First-principles data

Crystal, Symmetry, Functional, Result
NaLi2Rh3S6 (sodium lithium rhodium sulfide), R-3, SCAN0, calculated band-gap energy 3.2 eV
Pb4SnSeTe4, I4/mmm, SevenNet-l3i5 (machine-learned potential), enthalpy of formation -0.4 eV atom⁻¹